DFT results

## MnP-type nickel germanide, (1 0 0) face, 5.3 Å thin film
WC results
remark: doubtful: it includes the strain energy of another functional's geometry
surface formation energy: 1.93 J m-2